DFT results

monoclinic Ag₂Mg₂TeO₆ in C2/m; G₀W₀@r²SCAN, before the exciton; calculated band gap by G0W0, before the exciton: 3.20 eV
orthorhombic Ni₅Zn₂Sb in Cmmm; r2SCAN meta-GGA; density: 9.23 g/cm³; energy above competing phases: 68 meV/atom; cohesive energy: 3.72 eV/atom; states at Fermi level: 0.65 per eV per atom
orthorhombic BaSb₂O₆ in Cmcm; r2SCAN meta-GGA; bulk modulus: 133 GPa
monoclinic Fe₂O(SO₄)₂ in C2/m; Meep, on r²SCAN+U with the gap of HSE06; wire-grid extinction ratio at 248 nm: 11.0 dB; wire-grid transmittance at 248 nm: 58 %
trigonal In₇Pb₂ in P3̄1m; Meep, on r²SCAN; wire-grid extinction ratio at 248 nm: 14.0 dB; wire-grid transmittance at 248 nm: 50 %
tetragonal Ga₂SbP in I4̄2d, bands: hse06, direction: fastest, kelvin: 600, field: 100, length: 50; ensemble Monte Carlo (on r²SCAN's valleys corrected by HSE06); electron mobility along the field by Monte Carlo at 600 K: 280 cm²/(V s)
Cu2ZnSiSe2S2 in C2; AMSET without the carriers' screening of phonons (r²SCAN's bands fitted to HSE06's, with spin-orbit coupling); mobility of holes at 300 K by AMSET: 51 cm²/(V s); peak power factor with holes at 300 K by AMSET: 9.2 μW/(cm K²); Seebeck coefficient with 10¹⁹ holes per cm³ at 300 K by AMSET: 322 μV/K; peak figure of merit with holes at 300 K for an assumed lattice: 0.22; mobility of holes at 300 K by AMSET along the second-best axis: 52 cm²/(V s); rate at which polar phonons scatter holes in the pure crystal at 300 K: 41.4 per ps
BeGeAs2 in I-42d; PBEsol, with HSE06's band energies; weighted hole mobility, the mobility times the density-of-states mass to the power 3/2: 200 cm²/(V s); hole mobility in the basal plane, where the crystal is tetragonal, trigonal or hexagonal: 800 cm²/(V s)
hexagonal Zr₂Ni₁₂P₇ in P6̄; r2SCAN meta-GGA; magnetic moment: 0.00 μB/atom
monoclinic Al₄GeO₈ in C2/m; r2SCAN meta-GGA; lattice thermal conductivity along a at 300 K by the Boltzmann equation in r2SCAN: 16.32 W/(m K); lattice thermal conductivity along b at 300 K by the Boltzmann equation in r2SCAN: 41.28 W/(m K); lattice thermal conductivity along c at 300 K by the Boltzmann equation in r2SCAN: 20.19 W/(m K); free path beyond which half of the heat is carried at 300 K by the Boltzmann equation in r2SCAN: 50.8 nm; mean lattice thermal conductivity with one isotope of each element at 300 K by the Boltzmann equation in r2SCAN: 27.30 W/(m K); share of the heat-carrying phonons' scattering that is by four-phonon collisions at 300 K by the Boltzmann equation in r2SCAN: 2.7 %
tetragonal Zr₂CuSb₃ in P4̄m2; r²SCAN+rVV10; calculated band gap: 0.00 eV
tetragonal Ni₅InAl₄ in P4/mmm; r2SCAN meta-GGA; product of λ and the phonons' mean square energy in r2SCAN, with any correction for spin-orbit coupling: 147 meV²; logarithmic mean energy of the phonons that couple in r2SCAN, with any correction for spin-orbit coupling: 18.1 meV
trigonal GaGeO₃ in P3̄1m, temperature: 600, mass of: O, mass: 71.0; Boltzmann equation in r²SCAN, with O's mass set to 71; mean lattice thermal conductivity at 600 K by the Boltzmann equation in r2SCAN, with one element's mass changed: 7.71 W/(m K); lattice thermal conductivity in its best direction at 600 K by the Boltzmann equation in r2SCAN, with one element's mass changed: 8.82 W/(m K); lattice thermal conductivity in its worst direction at 600 K by the Boltzmann equation in r2SCAN, with one element's mass changed: 5.48 W/(m K); ratio of the best direction's lattice thermal conductivity to the worst's at 600 K by the Boltzmann equation in r2SCAN, with one element's mass changed: 1.61; mean lattice thermal conductivity with one isotope of each element at 600 K by the Boltzmann equation in r2SCAN, with one element's mass changed: 7.74 W/(m K); mean width of the phonons, as a share of their frequency, at 600 K by the Boltzmann equation in r2SCAN, with one element's mass changed: 2.10 %
tetragonal MgZn₃Se₄ in I4̄2m; strained cells' stresses (r²SCAN); longitudinal modulus, as AMSET was given it: 95 GPa
InAsSe in P-1; r²SCAN+rVV10; formation energy: -0.42 eV/atom
orthorhombic Cu₂CdSiTe₂Se₂ in Fmm2; r2SCAN meta-GGA; electron-phonon coupling λ with 0.05 holes per atom in r2SCAN: 0.201; logarithmic mean energy of the phonons that couple with 0.05 holes per atom in r2SCAN: 9.9 meV; superconducting temperature by anisotropic theory with 0.05 holes per atom in r2SCAN: 0.0 K; superconducting temperature with 0.05 holes per atom in r2SCAN: 0.0 K
tetragonal Na₂MgGeTe₄ in I4̄2m; r2SCAN meta-GGA; density: 4.50 g/cm³; energy above competing phases: 34 meV/atom; cohesive energy: 2.83 eV/atom
triclinic Al₄SiO₈ in P1̄; r²SCAN+rVV10; bulk modulus: 176 GPa [expt.: Al4SiO8 (mullite, Pbam): bulk modulus = 166.5 GPa (single crystal, 298 K, derived from single-crystal elastic constants, resonant ultrasound spectroscopy)]
orthorhombic Zn₂VN₃ in Cmc2₁, temperature: 300, mass of: Zn, mass: 24.3; Boltzmann equation in r²SCAN, with Zn's mass set to 24.3; share of the lattice thermal conductivity that is tunnelling between modes at 300 K by the Boltzmann equation in r2SCAN, with one element's mass changed: 0.65 %; share of the heat-carrying phonons' scattering that is by four-phonon collisions at 300 K by the Boltzmann equation in r2SCAN, with one element's mass changed: 5.4 %; free path beyond which half of the heat is carried at 300 K by the Boltzmann equation in r2SCAN, with one element's mass changed: 252.7 nm; lattice thermal conductivity along a at 300 K by the Boltzmann equation in r2SCAN, with one element's mass changed: 45.67 W/(m K); lattice thermal conductivity along b at 300 K by the Boltzmann equation in r2SCAN, with one element's mass changed: 47.68 W/(m K); lattice thermal conductivity along c at 300 K by the Boltzmann equation in r2SCAN, with one element's mass changed: 47.92 W/(m K)
antimonselite (Sb₂Se₃), (100) facet; r²SCAN+rVV10; surface energy: 0.21 J/m2
orthorhombic Na₂PtO₂ in Immm; derived from AMSET without the carriers' screening of phonons (r²SCAN's bands fitted to HSE06's, with spin-orbit coupling), and from the phonons' Boltzmann equation (r²SCAN); peak figure of merit with holes at 600 K for the lattice scaled from 300 K: 0.0339
monoclinic Sr₅YO₆ in C2/m; phonons alone in r²SCAN, at 300 K; mean free path of electrons at 300 K in r2SCAN, with any correction for spin-orbit coupling: 10.4 nm; phonon-limited resistivity at 300 K in r2SCAN, with any correction for spin-orbit coupling: 32.20 μΩ cm
La2Rh in Pnma, spin-orbit: if heavy; r²SCAN with the coupling to phonons; Sommerfeld coefficient γ in r2SCAN, with any correction for spin-orbit coupling: 10.15 mJ/(mol K²)
tetragonal Zr₃P(211) in P4₂/n; r2SCAN meta-GGA; work function: 3.79 eV